DFT results

Q: What does r²SCAN+U give for MgNiP2O7 (No. 2)?
A: The P a-axis RMS displacement at 298 K is 0.067 angstrom, the u_rms(P) along b at 298 K is 0.060 angstrom, the root-mean-square displacement of phosphorus along the c axis at 298 K is 0.063 angstrom, the O a-axis RMS displacement at 298 K is 0.087 angstrom, the u_rms(O) along b at 298 K is 0.085 angstrom and the root-mean-square displacement of oxygen along the c axis at 298 K is 0.088 angstrom.

Q: What does r2SCAN give for ZnScCrS4 (No. 74)?
A: The Cr a-axis RMS displacement at 298 K is 0.079 angstrom, the u_rms(Cr) along b at 298 K is 0.076 angstrom, the root-mean-square displacement of chromium along the c axis at 298 K is 0.078 angstrom, the S a-axis RMS displacement at 298 K is 0.085 angstrom, the u_rms(S) along b at 298 K is 0.081 angstrom and the root-mean-square displacement of sulfur along the c axis at 298 K is 0.084 angstrom.

Q: What does r²SCAN+rVV10 give for In4S3 (No. 58)?
A: The In a-axis RMS displacement at 298 K is 0.134 angstrom, the u_rms(In) along b at 298 K is 0.149 angstrom, the root-mean-square displacement of indium along the c axis at 298 K is 0.143 angstrom, the S a-axis RMS displacement at 298 K is 0.127 angstrom, the u_rms(S) along b at 298 K is 0.130 angstrom and the root-mean-square displacement of sulfur along the c axis at 298 K is 0.106 angstrom.

Task: estimate the r2SCAN result for Mn4GaAl (No. 2).
Answer: Al a-axis RMS displacement at 298 K 0.081 angstrom, u_rms(Al) along b at 298 K 0.081 angstrom and root-mean-square displacement of aluminum along the c axis at 298 K 0.084 angstrom

Q: What does r²SCAN+U give for orthorhombic chromium vanadate (No. 63)?
A: The O a-axis RMS displacement at 298 K is 0.080 angstrom, the u_rms(O) along b at 298 K is 0.080 angstrom and the root-mean-square displacement of oxygen along the c axis at 298 K is 0.079 angstrom.

Q: What does r²SCAN+rVV10 give for Ba2ZnSbN (No. 11)?
A: The Ba a-axis RMS displacement at 298 K is 0.101 angstrom, the u_rms(Ba) along b at 298 K is 0.106 angstrom, the root-mean-square displacement of barium along the c axis at 298 K is 0.103 angstrom, the Zn a-axis RMS displacement at 298 K is 0.094 angstrom, the u_rms(Zn) along b at 298 K is 0.099 angstrom and the root-mean-square displacement of zinc along the c axis at 298 K is 0.117 angstrom.

Task: estimate the r2SCAN result for BaCa4Cu2N4 (No. 130).
Answer: root-mean-square displacement of barium along the c axis at 298 K 0.131 angstrom, rms displacement of Ba perpendicular to c at 298 K 0.094 angstrom, root-mean-square displacement of calcium along the c axis at 298 K 0.083 angstrom, rms displacement of Ca perpendicular to c at 298 K 0.088 angstrom, root-mean-square displacement of copper along the c axis at 298 K 0.074 angstrom and rms displacement of Cu perpendicular to c at 298 K 0.094 angstrom

Task: estimate the r2SCAN result for EuCuSeF (P4/nmm).
Answer: root-mean-square displacement of europium along the c axis at 298 K 0.102 angstrom, rms displacement of Eu perpendicular to c at 298 K 0.090 angstrom, root-mean-square displacement of copper along the c axis at 298 K 0.131 angstrom, rms displacement of Cu perpendicular to c at 298 K 0.166 angstrom, root-mean-square displacement of selenium along the c axis at 298 K 0.109 angstrom and rms displacement of Se perpendicular to c at 298 K 0.101 angstrom

Q: What does r2SCAN give for CrB-type HfAl (Cmcm)?
A: The Hf a-axis RMS displacement at 298 K is 0.064 angstrom, the u_rms(Hf) along b at 298 K is 0.066 angstrom, the root-mean-square displacement of hafnium along the c axis at 298 K is 0.074 angstrom, the Al a-axis RMS displacement at 298 K is 0.094 angstrom, the u_rms(Al) along b at 298 K is 0.071 angstrom and the root-mean-square displacement of aluminum along the c axis at 298 K is 0.065 angstrom.

Q: What does r²SCAN+U give for Sm2NiMnO6 (No. 14)?
A: The Sm a-axis RMS displacement at 298 K is 0.067 angstrom, the u_rms(Sm) along b at 298 K is 0.065 angstrom, the root-mean-square displacement of samarium along the c axis at 298 K is 0.065 angstrom, the Ni a-axis RMS displacement at 298 K is 0.061 angstrom, the u_rms(Ni) along b at 298 K is 0.061 angstrom and the root-mean-square displacement of nickel along the c axis at 298 K is 0.059 angstrom.

Task: estimate the r²SCAN+U result for Ca2Mn3O8 (No. 12).
Answer: Ca a-axis RMS displacement at 298 K 0.070 angstrom, u_rms(Ca) along b at 298 K 0.075 angstrom, root-mean-square displacement of calcium along the c axis at 298 K 0.076 angstrom, Mn a-axis RMS displacement at 298 K 0.062 angstrom, u_rms(Mn) along b at 298 K 0.059 angstrom and root-mean-square displacement of manganese along the c axis at 298 K 0.056 angstrom

Task: estimate the r2SCAN result for CaCoOS (P63mc).
Answer: root-mean-square displacement of calcium along the c axis at 298 K 0.115 angstrom, rms displacement of Ca perpendicular to c at 298 K 0.086 angstrom, root-mean-square displacement of cobalt along the c axis at 298 K 0.091 angstrom, rms displacement of Co perpendicular to c at 298 K 0.091 angstrom, root-mean-square displacement of oxygen along the c axis at 298 K 0.093 angstrom and rms displacement of O perpendicular to c at 298 K 0.095 angstrom

Q: What does r²SCAN+U give for CaMnTi(PO4)3 (No. 9)?
A: The Ti a-axis RMS displacement at 298 K is 0.071 angstrom, the u_rms(Ti) along b at 298 K is 0.071 angstrom, the root-mean-square displacement of titanium along the c axis at 298 K is 0.066 angstrom, the P a-axis RMS displacement at 298 K is 0.068 angstrom, the u_rms(P) along b at 298 K is 0.068 angstrom and the root-mean-square displacement of phosphorus along the c axis at 298 K is 0.071 angstrom.

Q: What does r2SCAN give for TlHP2O7 (No. 14)?
A: The Tl a-axis RMS displacement at 298 K is 0.100 angstrom, the u_rms(Tl) along b at 298 K is 0.082 angstrom, the root-mean-square displacement of thallium along the c axis at 298 K is 0.098 angstrom, the H a-axis RMS displacement at 298 K is 0.215 angstrom, the u_rms(H) along b at 298 K is 0.169 angstrom and the root-mean-square displacement of hydrogen along the c axis at 298 K is 0.260 angstrom.

Q: What does r²SCAN+rVV10 give for YAsS4 (No. 2)?
A: The S a-axis RMS displacement at 298 K is 0.119 angstrom, the u_rms(S) along b at 298 K is 0.131 angstrom and the root-mean-square displacement of sulfur along the c axis at 298 K is 0.139 angstrom.

Q: What does r2SCAN give for LaCuS2 (No. 14)?
A: The S a-axis RMS displacement at 298 K is 0.090 angstrom, the u_rms(S) along b at 298 K is 0.086 angstrom and the root-mean-square displacement of sulfur along the c axis at 298 K is 0.089 angstrom.

Task: estimate the r2SCAN result for CoCr2Se4 (No. 12).
Answer: Co a-axis RMS displacement at 298 K 0.109 angstrom, u_rms(Co) along b at 298 K 0.117 angstrom, root-mean-square displacement of cobalt along the c axis at 298 K 0.097 angstrom, Cr a-axis RMS displacement at 298 K 0.084 angstrom, u_rms(Cr) along b at 298 K 0.079 angstrom and root-mean-square displacement of chromium along the c axis at 298 K 0.080 angstrom

Q: What does r2SCAN give for Cu2FeGeSe4 (I-42m)?
A: The root-mean-square displacement of selenium along the c axis at 298 K is 0.099 angstrom and the rms displacement of Se perpendicular to c at 298 K is 0.101 angstrom.

Q: What does r2SCAN give for nadorite (PbSbO2Cl)?
A: The O a-axis RMS displacement at 298 K is 0.095 angstrom, the u_rms(O) along b at 298 K is 0.119 angstrom, the root-mean-square displacement of oxygen along the c axis at 298 K is 0.096 angstrom, the Cl a-axis RMS displacement at 298 K is 0.135 angstrom, the u_rms(Cl) along b at 298 K is 0.154 angstrom and the root-mean-square displacement of chlorine along the c axis at 298 K is 0.119 angstrom.

Q: What does r²SCAN+U give for YCrSeO6 (P-31c)?
A: The root-mean-square displacement of yttrium along the c axis at 298 K is 0.059 angstrom, the rms displacement of Y perpendicular to c at 298 K is 0.071 angstrom, the root-mean-square displacement of chromium along the c axis at 298 K is 0.068 angstrom, the rms displacement of Cr perpendicular to c at 298 K is 0.053 angstrom, the root-mean-square displacement of selenium along the c axis at 298 K is 0.059 angstrom and the rms displacement of Se perpendicular to c at 298 K is 0.051 angstrom.

Q: What does r2SCAN give for Cu2SiSe3 (No. 9)?
A: The Se a-axis RMS displacement at 298 K is 0.095 angstrom, the u_rms(Se) along b at 298 K is 0.095 angstrom and the root-mean-square displacement of selenium along the c axis at 298 K is 0.100 angstrom.

Q: What does r2SCAN give for vimsite (calcium metaborate dihydrate)?
A: The Ca a-axis RMS displacement at 298 K is 0.084 angstrom, the u_rms(Ca) along b at 298 K is 0.082 angstrom, the root-mean-square displacement of calcium along the c axis at 298 K is 0.132 angstrom, the H a-axis RMS displacement at 298 K is 0.151 angstrom, the u_rms(H) along b at 298 K is 0.143 angstrom and the root-mean-square displacement of hydrogen along the c axis at 298 K is 0.175 angstrom.

Q: What does r2SCAN give for niobium oxyphosphate (NbO(PO4)) (No. 33)?
A: The O a-axis RMS displacement at 298 K is 0.119 angstrom, the u_rms(O) along b at 298 K is 0.118 angstrom and the root-mean-square displacement of oxygen along the c axis at 298 K is 0.118 angstrom.

Task: estimate the r2SCAN result for CdZn3O4 (No. 31).
Answer: O a-axis RMS displacement at 298 K 0.090 angstrom, u_rms(O) along b at 298 K 0.091 angstrom and root-mean-square displacement of oxygen along the c axis at 298 K 0.096 angstrom